compound, case, functional, remark, local s spin magnetization inside the PAW sphere [electrons], p contribution to the atom's net spin in its projector augmented-wave (PAW) sphere [electrons], d contribution to the atomic spin moment inside the PAW sphere [electrons]
low-density amorphous structure of InGaZnO4 at 5.53 grams per cubic centimetre, "In atom (neighbours O at 2.09, 2.17, 2.20, 2.23 and 2.56 Å; nearest metal Ga at 2.95 Å; 1.97 Å from the defect) at an O vacancy (charge +1; the missing O was bonded to 2 In and 1 Ga; nearest metals In at 2.0 Å, Ga at 2.0 Å, In at 2.7 Å, Ga at 2.9 Å and Zn at 3.3 Å)", LAK on r²SCAN geometries, a learned potential made the glass; this form is never the stable one in HSE06, 0.052, 0.062, 0.012